Computed values

At the r²SCAN+D3(BJ)-ATM level, Zr2TaSnSe8 in Pm, No. 6 shows a calculated electronic band gap of 0.00 eV.
At the r2SCAN meta-GGA level, Hf6NbC4N3 in Cm, No. 8 shows a lattice constant a of 5.624 Å, a lattice parameter b of 3.247 Å and a c-axis length of 18.50 Å.
According to HSE06+D3, ZrBrClI2 in C2, No. 5 has a volume of 38.3 Å^3/atom.
At the HSE06 hybrid DFT level, the (11-20) face of CoNiCu2 in R-3m, No. 166 (4.9 Å thick layer) (remark: doubtful: the cells may be in different spin or electronic states, so their differences needn't come from the stated change) shows a WF of 4.25 eV.
According to GGA-PBEsol, the (100) face of MgCd4Se5 in I-4, No. 82 (4.8 Å thick layer) has an ionization energy of 5.86 eV.
At the r2SCAN meta-GGA level, Ni5Cu7 in Pmm2, No. 25 shows a lattice constant a of 2.487 Å, a lattice parameter b of 4.094 Å and a c-axis length of 12.98 Å.
According to rev-vdW-DF2, the (100) face of La2Ru2Al in Immm, No. 71 (6.0 Å thick layer) (remark: doubtful: it includes the strain energy of another functional's geometry) has a γ_surf of 1.41 J/m2.
At the SCAN+rVV10 level, the (100) face of MgHgTe2 in Pmn21, No. 31 (9.2 Å thick layer) shows an ionization energy of 5.54 eV.
According to r2SCAN meta-GGA, a neutral Ag_{Pt} center in PtAu4Ag in Cmc21, No. 36 (simulation box of 36 atoms) has a density of states N(E) averaged over approximately EF ± 0.4 eV of 0.311 states/eV per atom.
According to HSE06 hybrid DFT, Lu3ScIn2F14 in Imm2, No. 44 has a median optical transition energy E_med of 10.66 eV.
At the GGA-PBEsol level, a neutral Vac_{Co} center in Co2GaGe2 in P-3m1, No. 164 (simulation box of 30 atoms) shows a density of states N(E) averaged over approximately EF ± 0.4 eV of 0.394 states/eV per atom.
According to BEEF-vdW, N substituting for O in Ra2YOsO6 in Fm-3m (1 in 18) (remark: not the ground state; doubtful) has a net spin magnetisation per cell of 0.297 μB and a highest spin moment of any atom of 0.366 μB.
According to r²SCAN+SOC, the (100) face of Mg5In in Amm2, No. 38 (9.7 Å thick layer) has a calculated electronic band gap of 0.00 eV.
At the r2SCAN meta-GGA level, a P_{Se} center in YAgOSe in R-3m, No. 166 (1 out of 8) (remark: doubtful: the moment doesn't fit the electron count, so bands are partly filled on this k-mesh) shows a net spin magnetisation per cell of 0.556 μB and a highest spin moment of any atom of 0.154 μB.
At the HSE06 hybrid DFT level, a Pb_{Ga} center in Sr6RhGa2 in P31m, No. 157 (1 out of 6) shows a ΔE_sub of -0.86 eV.
At the r²SCAN+SOC level, Ca3Ag2Al9 in C2/m, No. 12 shows a density of states N(E) averaged over approximately EF ± 0.4 eV of 0.238 states/eV per atom.
At the r2SCAN meta-GGA level, the (100) face of CaFePN in P4/nmm, No. 129 (7.3 Å thick layer) shows a net magnetic moment μ of 0.34 μB/atom.
At the HSE06 hybrid DFT level, a Ni_{Ta} center in alpha-ditantalum carbide in P-3m1, No. 164 (1 out of 18) shows a ΔE_sub of 3.08 eV.
According to HSE06 hybrid DFT, the (11-20) face of V3WAl2C2 in P3m1, No. 156 (5.8 Å thick layer) (remark: doubtful: it includes the strain energy of another functional's geometry) has a γ_surf of 2.97 J/m2.
At the r2SCAN meta-GGA level, the (11-20) surface of Cd4HgSe5 in R3m (4.3 Å film) shows a calculated electronic band gap of 2.04 eV.
According to r2SCAN meta-GGA, the (100) face of LaSeCl in Pnma, No. 62 (15.0 Å thick layer) has an ionization energy of 5.99 eV.
At the r²SCAN+SOC level, the (001) face of WIr2Al8 in Immm, No. 71 (16.5 Å thick layer) (remark: doubtful: it includes the strain energy of another functional's geometry) shows a γ_surf of 1.96 J/m2.
According to r²SCAN+D3(BJ), HfPt3Pd4 in Immm has a density of states N(E) averaged over approximately EF ± 0.2 eV of 0.788 states/eV per atom.
At the optPBE-vdW level, In2Al2P3Sb in Cm, No. 8 shows a calculated electronic band gap of 0.00 eV.